Computed values

Calculations on rhombohedral MgNi2IrO6 (R3) with r²SCAN+U yield a rms displacement along one axis at 0 K (Mg) of 0.049 Å, a rms displacement along one axis at 0 K (Ni) of 0.038 Å, a rms displacement along one axis at 0 K (Ir) of 0.025 Å and a rms displacement along one axis at 0 K (O) of 0.052 Å.

Calculations on rhombohedral Cs3Lu2Cl9 (R-3c) with r²SCAN+rVV10 yield a rms displacement along one axis at 0 K (Cs) of 0.051 Å, a rms displacement along one axis at 0 K (Lu) of 0.039 Å and a rms displacement along one axis at 0 K (Cl) of 0.064 Å.

With r²SCAN+rVV10, we obtain for Cs3As2Cl9 (P-3m1) a rms displacement along one axis at 0 K (Cs) of 0.051 Å, a rms displacement along one axis at 0 K (As) of 0.047 Å and a rms displacement along one axis at 0 K (Cl) of 0.066 Å.

Calculations on KPrPdO3 (C2/m) with r2SCAN yield a rms displacement along one axis at 0 K (K) of 0.058 Å, a rms displacement along one axis at 0 K (Pr) of 0.033 Å, a rms displacement along one axis at 0 K (Pd) of 0.033 Å and a rms displacement along one axis at 0 K (O) of 0.059 Å.